Calculated properties

4H-SiC (P63mc) with Ti on 6.25% of the C sites (3.0×10²¹ cm⁻³), periodic array of neutral dopants, site beside 4 Si (quasi-cubic), at the undoped r2SCAN lattice, site symmetry m, no spin-orbit coupling / HSE06 on r2SCAN geometries (remark: not checked against measurements; the structure may be peculiar to so small a cell) / calculated mean energy of the second-lowest Ti d level in the gap (above the valence band edge) 1.82 eV / calculated bottom of the second-lowest Ti d level in the gap (above the valence band edge) 1.65 eV / calculated top of the second-lowest Ti d level in the gap (above the valence band edge) 2.07 eV / filling of the second-lowest Ti d level in the gap 100 % / share on Ti of the second-lowest Ti d level in the gap 49 %